Simulation summary

HSE06 hybrid DFT predicts that the (100) face of CuPtSrAs2 (space group P4/nmm, no. 129) (film thickness 4.3 Å) has a calculated band gap of 0.0 eV. HSE06 hybrid DFT gives the (11-20) face of AlTi4C2S (space group P-6m2, no. 187) (film thickness 7.8 Å) a calculated band gap of 0.0 eV.